copper gold selenide CuAuSe (space group Cmcm, orthorhombic) / r²SCAN+rVV10 / magnetization M: 0.00 μB/atom
strontium calcium oxide Sr2Ca3O5 (space group P2_1/m, monoclinic) / DFT-r2SCAN / average volume per atom: 15.1 A^3/atom
barium manganese tantalum oxide BaMnTaO5 (space group C2/m, monoclinic) / r²SCAN+U / largest local moment: 3.34 μB / magnetization: 0.00 T / energy by which FM order is favored over the best competing order: -24 meV per magnetic atom
intermetallic Ti2VAl (space group Cmcm, orthorhombic), (021) facet / DFT-r2SCAN / surface formation energy: 2.11 J/m²
intermetallic TcMn4Os5 (space group P4/mmm, tetragonal) / DFT-r2SCAN / average volume per atom: 13.6 A^3/atom
ReN2 (space group P4/mbm) / DFT-r2SCAN / average volume per atom: 8.4 A^3/atom
calcium zirconium sulfide Ca2ZrS4 (space group Pbam, orthorhombic) / r²SCAN+rVV10 / G-modulus: 34 GPa / modulus of elasticity: 86 GPa
GeO6Ru2 (space group Cmmm, orthorhombic) / DFT-r2SCAN / average volume per atom: 10.2 A^3/atom
Hf2SiO6 (space group C2/c) / DFT-r2SCAN / density: 8.55 g cm⁻³ / E_hull (compound itself excluded from the hull): 83 meV/atom / cohesive energy Ec: 7.31 eV per atom
AgBF5 (space group P4/n, tetragonal) / DFT-r2SCAN / heat of formation: -2.33 eV per atom
manganese iron antimonide MnFe2Sb3 (space group P6_3/mcm, hexagonal) / DFT-r2SCAN / average volume per atom: 19.4 A^3/atom
molybdenum rhenium oxide Mo2ReO8 (space group C2/m, monoclinic) / r²SCAN+U / G-modulus: 28 GPa / modulus of elasticity: 68 GPa